Simulation summary

Y2Ni2Ga in Immm, (011) surface, nonmagnetic calculation | r2SCAN | surface energy γ: 1.36 J/m²